optB88-vdW//rev-vdW-DF2 run on Al(N(CH3)2)2(acac)/RhAl(110) (Al/Rh-terminated), acac: acetylacetonate (remark: the same calculation in rev-vdW-DF2 missed its lab check) finished: adsorption energy ΔE_ads (exothermic negative) = -2.32 eV, E_form (ref. Al(s), CH4(g), H2O(g), NH3(g), H2(g)) = 4.01 eV
scalar-relativistic r²SCAN run on isolated Sc⁰–Te⁰ atom pair, lowest-lying state found, taken as positive with the positive pole at Te finished: dipole moment with the atoms 1.2 Å apart = -1.68 D, dipole moment with the atoms 1.3 Å apart = -1.73 D, dipole moment with the atoms 1.4 Å apart = -0.35 D, dipole moment with the atoms 1.5 Å apart = -1.46 D, dipole moment with the atoms 1.6 Å apart = -1.86 D, dipole moment with the atoms 1.8 Å apart = -3.80 D
r²SCAN+rVV10 run on Y-doped m-Hf0.5Zr0.5O2 (P21/c), 6.25 cat% Y, with 1.56% compensating O vacancies, epitaxial constraint: polar phase (001), biaxial strain +3%, orientation of lowest energy for this phase, 1 SQS, Hf15Zr15Y2O63 (remark: not checked against measurements) finished: calculated band gap Eg (counting any defect levels) = 4.15 eV
HSE06 run on zinc-blende Si0.5Ge0.5 (F-43m), Ta_Si, ordered compound, not a random alloy, M_tot(q = 0) = 1 μB, M_tot(q = -1) = 2 μB finished: ΔQ (0/-1) = 0.83 amu^½ Å, max. atomic displacement, 0/-1 = 0.03 angstrom
RPBE on r²SCAN geometries run on interstitially incorporated Sb in amorphous TaN, seeded in the largest open-volume sites and relaxed, site-averaged (remark: the same calculation in r2SCAN missed its lab check; a learned potential made the glass; single hops understate the barrier to diffusion) finished: single-hop diffusion barrier, easiest hop = 3.02 eV, transition-state solution energy for the easiest hop, relative to bulk antimony = 4.99 eV
HSE06 run on cubic O3Y2 (Ia-3), O_i, charge +1, spin 1/2, about C1 symmetry, nucleus: O with 4 Y at 2.26 to 2.35 Å, 2.85 Å from the atom with the most spin finished: ¹⁷O A-tensor eigenvalue of smallest magnitude = 0.55 MHz, ¹⁷O principal hyperfine coupling constant (middle by magnitude) = 0.66 MHz, largest-magnitude principal value of the ¹⁷O hyperfine tensor = -14.3 MHz, core correction A1c to the ¹⁷O Fermi-contact hyperfine coupling = 4.11 MHz
PBE0-D3(BJ)//ωB97X-D3(BJ) run on gas-phase dissociation GaH(NMe2)2 → GaH(NMe2) + NMe2 (remark: not checked against measurements) finished: ΔE_diss(0 K) = 3.04 eV
r²SCAN run on hcp Ru(0001)/15.8 O atoms per nm²/hcp Ru(0001) junction, stack given from the bottom upwards, close-packed rows aligned (remark: this method missed its lab check; an idealized interface) finished: W_sep at the weakest cut = 1.09 J/m^2
HSE06 (relaxed in HSE06) run on O_i defect in amorphous In-Ga-Zn oxide, cation ratio In:Ga:Zn = 3:1:1, at a site where it rests at charge 0 as a peroxide ion, with O bonded to In at 2.16 Å, In at 2.19 Å, and O bonded to In at 2.16 Å, In at 2.19 Å, Zn at 2.48 Å, Fermi level at the conduction band minimum, against ½O2 (remark: a learned potential made the glass; not checked against measurements, and a related check on crystals missed; one site in one model) finished: defect formation energy E^f[X^q] for q = 0 = 0.95 eV, defect formation energy E^f[X^q] for q = -1 = 0.36 eV, defect formation energy E^f[X^q] for q = -2 = -0.41 eV
HSE06 run on Al substituting for N in a stack of amorphous HfO2 sandwiched between TiN(001) electrodes, with 5.2 nm⁻² of excess O, 0.7 Å from the outermost atomic plane of the electrode at interface 1, coordinated by 1 Hf and 5 Ti, 8.6×10¹³ cm⁻² (remark: one site in one model; the defect moves or rebonds away from this site; includes another atom's leaving its site; includes a wider rearrangement of the stack; a hybrid's energy for a metal is a doubtful reference; not checked against measurements) finished: formation energy at the electrode's Fermi level (against fcc Al and N2 molecules) = 0.38 eV
transition-state theory on ωB97M-V//r²SCAN+rVV10 run on a-SiO2 with a surface OH coverage of 4.1 per nm², HfCl4 adsorbed on a full inhibitor layer of benzotriazole (bound by benzotriazole + OH* → C6H4N3* + H2O; 2.1 per nm²), less one molecule per cell,, 1.45 nm² slab cell, gas phase at 10 Pa (remark: not checked against measurements; one patch of a glass that a learned potential made; the reference layer relaxed to a lower form; the slab has a lower form; with estimated vibrations) finished: log10 of the equilibrium fractional coverage of the molecular (non-dissociated) precursor state at 250 °C, ignoring its reactions = 0.0
scalar-relativistic CCSD(T) run on an isolated pair of neutral Rb and Tc atoms, lowest electronic state found, head-on collision, by centre-of-mass energy (remark: not checked against measurements) finished: distance of closest approach at 3 eV = 2.010 angstrom, distance of closest approach at 10 eV = 1.702 angstrom, distance of closest approach at 30 eV = 1.443 angstrom, distance of closest approach at 100 eV = 1.153 angstrom, distance of closest approach at 300 eV = 0.907 angstrom, distance of closest approach at 1000 eV = 0.650 angstrom
rev-vdW-DF2 run on the reaction Rh(cod)(Cp)* → Rh(cyclo[CH2CH2CHCHCH2CHCHCH])(Cp)* + H* on Rh(111) precovered with 5.7 NH per nm², 1.57 nm² cell, cod: 1,5-cyclooctadiene (remark: this method missed its lab check on clean surfaces' barriers; it binds differently on the clean surface) finished: TS energy shift, covered minus clean surface, gas-referenced = 1.02 eV
r²SCAN run on β-N4Si3 (P63/m), H_i-C_N pair, most stable configuration of each charge state (remark: the pair may not be bound; not checked against measurements) finished: relaxation volume at charge +2, Fermi level at the top of the valence band = 4.5 Å³, Ω_rel for q = +2 with EF at the conduction-band minimum = 9.1 Å³, gradient of formation energy against tensile biaxial strain, (001) plane, charge +2, p-type limit (EF at VBM) = -327 meV/%, formation energy strain slope, uniaxial tension ∥ [100], q = +2, EF − E_VBM = 0 = -94 meV/%
PBEsol run on Sc-doped wurtzite GaN with Sc on 8.33% of cation sites, (0001) epitaxial film, biaxial strain of -3%, alloy modelled by one Ga44Sc4N48 SQS, spatially uniform P reversal passing through hexagonal BN-like layers (remark: not checked against measurements) finished: energy barrier for polarization reversal = 619.1 meV per formula unit, energy difference between the reversed and initial states at fixed dopant positions = -0.1 meV per formula unit
harmonic transition-state theory on rev-vdW-DF2 run on reaction NH2* + O* → NH* + OH* on Ni-terminated δ-Ni2Si(100) (axes b < a < c) (remark: this method missed its lab check on barriers; a lower minimum lies just before the saddle) finished: log10 of the forward rate coefficient in s⁻¹ per surface site at 200 °C, for unit coverages of the reactants = 5.3, log10 of the forward rate coefficient in s⁻¹ per surface site at 300 °C, for unit coverages of the reactants = 6.8, log10 of the forward rate coefficient in s⁻¹ per surface site at 400 °C, for unit coverages of the reactants = 7.8